AM05 predicts that Te substituting for S (6-fold site) in Nb3S4 in P63/m (1 in 16) (remark: doubtful: it includes the strain energy of another functional's geometry) has an energy of substitution of 2.32 eV. DFT-HSE06 gives Ga replacing In (site 2 of 4) in In7P5As2 in I-4m2, tetragonal (site fraction 1/14) (remark: doubtful: it includes the strain energy of another functional's geometry) an energy of substitution of -0.18 eV. DFT (LDA) predicts that F replacing O (site 6 of 6) in Sr2H3B5O11 in C2, monoclinic (site fraction 1/22) (remark: doubtful: it includes the strain energy of another functional's geometry) has an energy of substitution of 4.54 eV. DFT-PBEsol gives vanadium replacing Mo (4-fold site) in CoRuMoSi3 in R3m, rhombohedral (site fraction 1/6) an energy of substitution of -0.54 eV.